DFT results

formula; symmetry; method; remark; result
Cs₂GeI₄; I4/mmm; PBEsol; -; "elastic tensor component C13 5.67 GPa; elastic tensor component C33 27.25 GPa; elastic tensor component C44 2.36 GPa; Hill-averaged Poisson ratio 0.316"
Ti2InAl; P4/mmm; PBEsol; -; "elastic tensor component C13 75.60 GPa; elastic tensor component C33 183.1 GPa; elastic tensor component C44 93.54 GPa; Hill-averaged Poisson ratio 0.257; polycrystalline longitudinal elastic wave velocity v_l 5.923 km s⁻¹; polycrystalline shear wave velocity 3.387 km s⁻¹"
Fe₃Pd₅; P4/mmm; PBEsol; -; "elastic tensor component C13 158.8 GPa; elastic tensor component C33 276.1 GPa; elastic tensor component C44 107.8 GPa; largest local spin magnetic moment μ_spin 3.063 Bohr magnetons; Hill-averaged Poisson ratio 0.316; polycrystalline longitudinal elastic wave velocity v_l 5.345 km s⁻¹"
Sr4PbSe5; I4/m; PBEsol; -; "elastic tensor component C13 14.68 GPa; elastic tensor component C33 113.0 GPa; elastic tensor component C44 19.04 GPa; Hill-averaged Poisson ratio 0.252; polycrystalline longitudinal elastic wave velocity v_l 3.967 km s⁻¹; polycrystalline shear wave velocity 2.286 km s⁻¹"
BaRuPtO6; P312; PBEsol; -; "elastic tensor component C13 59.18 GPa; elastic tensor component C33 98.16 GPa; elastic tensor component C44 31.17 GPa; largest local spin magnetic moment μ_spin 1.054 Bohr magnetons; Hill-averaged Poisson ratio 0.346; polycrystalline longitudinal elastic wave velocity v_l 4.600 km s⁻¹"
Fe₄CoNi₁₅; P4/mmm; PBEsol; -; "elastic tensor component C13 178.3 GPa; elastic tensor component C33 311.6 GPa; elastic tensor component C44 146.0 GPa; largest local spin magnetic moment μ_spin 2.878 Bohr magnetons; Hill-averaged Poisson ratio 0.292"
CoPtF₆; P3̄1c; PBEsol+U; -; "elastic tensor component C13 46.86 GPa; elastic tensor component C33 96.38 GPa; elastic tensor component C44 42.03 GPa; largest local spin magnetic moment μ_spin 2.685 Bohr magnetons; Hill-averaged Poisson ratio 0.286"
Fe₄Pt₃Ni; P4/mmm; PBEsol; -; "elastic tensor component C13 171.5 GPa; elastic tensor component C33 329.4 GPa; elastic tensor component C44 131.1 GPa; largest local spin magnetic moment μ_spin 2.861 Bohr magnetons; Hill-averaged Poisson ratio 0.293; polycrystalline longitudinal elastic wave velocity v_l 5.144 km s⁻¹"
VAl₅; P6₃22; PBEsol; -; "elastic tensor component C13 70.45 GPa; elastic tensor component C33 206.8 GPa; elastic tensor component C44 79.57 GPa; largest local spin magnetic moment μ_spin 0.272 Bohr magnetons; Hill-averaged Poisson ratio 0.240; polycrystalline longitudinal elastic wave velocity v_l 7.691 km s⁻¹"
ScCuOS; R-3m; PBEsol; -; "elastic tensor component C13 94.75 GPa; elastic tensor component C33 220.1 GPa; elastic tensor component C44 72.31 GPa; Hill-averaged Poisson ratio 0.314; polycrystalline longitudinal elastic wave velocity v_l 6.619 km s⁻¹; polycrystalline shear wave velocity 3.449 km s⁻¹"
CsLiTlBi; R3m; PBEsol; -; "elastic tensor component C13 10.46 GPa; elastic tensor component C33 22.06 GPa; elastic tensor component C44 9.63 GPa; Hill-averaged Poisson ratio 0.274; polycrystalline longitudinal elastic wave velocity v_l 2.139 km s⁻¹; polycrystalline shear wave velocity 1.194 km s⁻¹"
Rb₅Cl₄I; I4/mmm; PBEsol; -; "elastic tensor component C13 4.50 GPa; elastic tensor component C33 35.14 GPa; elastic tensor component C44 4.31 GPa; Hill-averaged Poisson ratio 0.283; polycrystalline longitudinal elastic wave velocity v_l 2.833 km s⁻¹; polycrystalline shear wave velocity 1.557 km s⁻¹"
ZrInSeS; R3m; PBEsol; -; "elastic tensor component C13 16.62 GPa; elastic tensor component C33 67.66 GPa; elastic tensor component C44 14.64 GPa; Hill-averaged Poisson ratio 0.268; polycrystalline longitudinal elastic wave velocity v_l 3.583 km s⁻¹; polycrystalline shear wave velocity 2.017 km s⁻¹"
VCo8; I4/mmm; PBEsol; doubtful; "elastic tensor component C13 191.0 GPa; elastic tensor component C33 332.6 GPa; elastic tensor component C44 170.4 GPa; largest local spin magnetic moment μ_spin 1.373 Bohr magnetons; Hill-averaged Poisson ratio 0.283; polycrystalline longitudinal elastic wave velocity v_l 6.577 km s⁻¹"
SrZnBiH; P3m1; PBEsol; -; "elastic tensor component C13 21.40 GPa; elastic tensor component C33 55.69 GPa; elastic tensor component C44 30.53 GPa; Hill-averaged Poisson ratio 0.223; polycrystalline longitudinal elastic wave velocity v_l 3.445 km s⁻¹; polycrystalline shear wave velocity 2.057 km s⁻¹"
BaCuAsS4; I-4; PBEsol; -; "elastic tensor component C13 25.57 GPa; elastic tensor component C33 32.46 GPa; elastic tensor component C44 12.67 GPa; Hill-averaged Poisson ratio 0.320"
TiPtO₄; I4₁md; PBEsol; -; "elastic tensor component C13 204.8 GPa; elastic tensor component C33 411.2 GPa; elastic tensor component C44 96.51 GPa; Hill-averaged Poisson ratio 0.350; polycrystalline longitudinal elastic wave velocity v_l 6.629 km s⁻¹; polycrystalline shear wave velocity 3.180 km s⁻¹"
HgBiAs; R3m; PBEsol; -; "elastic tensor component C13 15.05 GPa; elastic tensor component C33 32.39 GPa; elastic tensor component C44 14.30 GPa; Hill-averaged Poisson ratio 0.293; polycrystalline longitudinal elastic wave velocity v_l 2.084 km s⁻¹; polycrystalline shear wave velocity 1.127 km s⁻¹"
Zr2MnCu; P4/mmm; PBEsol; -; "elastic tensor component C13 117.1 GPa; elastic tensor component C33 177.6 GPa; elastic tensor component C44 24.59 GPa; Hill-averaged Poisson ratio 0.391; polycrystalline longitudinal elastic wave velocity v_l 4.963 km s⁻¹; polycrystalline shear wave velocity 2.096 km s⁻¹"
YZrCo₂; P4/mmm; PBEsol; -; "elastic tensor component C13 82.94 GPa; elastic tensor component C33 202.0 GPa; elastic tensor component C44 35.73 GPa; largest local spin magnetic moment μ_spin 0.624 Bohr magnetons; Hill-averaged Poisson ratio 0.328; polycrystalline longitudinal elastic wave velocity v_l 4.825 km s⁻¹"
SrIn₂N₂; P6₃/mmc; PBEsol; -; "elastic tensor component C13 44.65 GPa; elastic tensor component C33 222.8 GPa; elastic tensor component C44 44.22 GPa; Hill-averaged Poisson ratio 0.245; polycrystalline longitudinal elastic wave velocity v_l 5.180 km s⁻¹; polycrystalline shear wave velocity 3.009 km s⁻¹"
WRhPtNi; I4̄m2; PBEsol; -; "elastic tensor component C13 237.7 GPa; elastic tensor component C33 464.3 GPa; elastic tensor component C44 170.6 GPa; Hill-averaged Poisson ratio 0.301; polycrystalline longitudinal elastic wave velocity v_l 5.466 km s⁻¹; polycrystalline shear wave velocity 2.918 km s⁻¹"
HfFe₂Al; P4/mmm; BEEF-vdW; -; "elastic tensor component C13 114.5 GPa; elastic tensor component C33 243.7 GPa; elastic tensor component C44 92.83 GPa; largest local spin magnetic moment μ_spin 0.518 Bohr magnetons; Hill-averaged Poisson ratio 0.274"
CuInCl₄; I4̄; LDA; -; "elastic tensor component C13 23.56 GPa; elastic tensor component C33 34.88 GPa; elastic tensor component C44 12.89 GPa; Hill-averaged Poisson ratio 0.350"
HfZr3VN5; I4mm; PBEsol; not the ground state; "elastic tensor component C13 111.3 GPa; elastic tensor component C33 544.2 GPa; elastic tensor component C44 113.8 GPa; largest local spin magnetic moment μ_spin 1.174 Bohr magnetons; Hill-averaged Poisson ratio 0.253; polycrystalline longitudinal elastic wave velocity v_l 7.361 km s⁻¹"
Pd₂GeSi; P4mm; PBEsol; -; "elastic tensor component C13 117.3 GPa; elastic tensor component C33 314.0 GPa; elastic tensor component C44 72.42 GPa; Hill-averaged Poisson ratio 0.361"
BaAlSnH; P3m1; PBEsol; -; "elastic tensor component C13 21.95 GPa; elastic tensor component C33 48.77 GPa; elastic tensor component C44 36.05 GPa; Hill-averaged Poisson ratio 0.188; polycrystalline longitudinal elastic wave velocity v_l 4.171 km s⁻¹; polycrystalline shear wave velocity 2.586 km s⁻¹"
YAlCO; R3̄m; PBEsol; -; "elastic tensor component C13 103.4 GPa; elastic tensor component C33 272.1 GPa; elastic tensor component C44 112.1 GPa; Hill-averaged Poisson ratio 0.227; polycrystalline longitudinal elastic wave velocity v_l 8.226 km s⁻¹; polycrystalline shear wave velocity 4.886 km s⁻¹"
MgBeZn₂Te₄; P3m1; PBEsol; -; "elastic tensor component C13 27.09 GPa; elastic tensor component C33 99.77 GPa; elastic tensor component C44 15.58 GPa; Hill-averaged Poisson ratio 0.310; polycrystalline longitudinal elastic wave velocity v_l 3.848 km s⁻¹; polycrystalline shear wave velocity 2.020 km s⁻¹"
Bi₆TeO₁₂; R3̄; PBEsol; -; "elastic tensor component C13 71.98 GPa; elastic tensor component C33 210.3 GPa; elastic tensor component C44 27.70 GPa; Hill-averaged Poisson ratio 0.365"
BeHgS₂; I4̄2d; PBEsol; -; "elastic tensor component C13 61.07 GPa; elastic tensor component C33 95.99 GPa; elastic tensor component C44 43.18 GPa; Hill-averaged Poisson ratio 0.307; polycrystalline longitudinal elastic wave velocity v_l 4.507 km s⁻¹; polycrystalline shear wave velocity 2.379 km s⁻¹"
CoNi₄Cu; P4/mmm; PBEsol; -; "elastic tensor component C13 179.1 GPa; elastic tensor component C33 300.3 GPa; elastic tensor component C44 141.2 GPa; largest local spin magnetic moment μ_spin 1.719 Bohr magnetons; Hill-averaged Poisson ratio 0.302; polycrystalline longitudinal elastic wave velocity v_l 6.142 km s⁻¹"